α-cristobalite SiO2(101) with 4.9 single silanols per nm², reaction O-SnI3* + H2O → O-SnI2(OH)* + HI (co-reactant's ligand exchange; following O-H* + SnI4 → O-SnI3* + HI; the grafted Sn is bonded to one O of the surface), 1.63 nm² cell by transition-state theory on HSE06-D3(BJ)//r²SCAN+rVV10 with a ωB97M-V cluster correction (remark: r2SCAN+rVV10 missed its lab check on barriers; the products lie above the transition state; the saddle may be that of another motion) -> log10(k/s⁻¹) from the adsorbed state at 300 °C 1.7, log10(k/s⁻¹) from the adsorbed state at 400 °C 3.2